HSE12s run on Sc4PtCo2Ga [R-3m, #166] finished: theoretical band gap = 0.00 eV
HSE06 run on WOF4 [C2/c, #15] finished: theoretical band gap = 6.24 eV
HSE06 run on GeSe2 [I-42d, #122], -1.5% (110) biaxial strain finished: theoretical band gap = 2.61 eV; vs experiment: unstrained GeSe2 (amorphous): optical gap = 2.25 eV
HSE06 run on V2WSiGe5 [P1, #1], -1.2% strain applied along the [010] axis finished: theoretical band gap = 0.00 eV
LDA run on Ge2Si3C2 [R3m, #160], external pressure of 3 GPa finished: theoretical band gap = 0.00 eV
PBEsol+D3(BJ) run on SrHOI [C2/m] finished: theoretical band gap = 3.73 eV
LDA run on C4H5N3O5 [P-1, #2], -3.6% (001) biaxial strain finished: theoretical band gap = 2.59 eV
HSE06 run on BeP2 [P21/c], at 10 GPa finished: theoretical band gap = 1.60 eV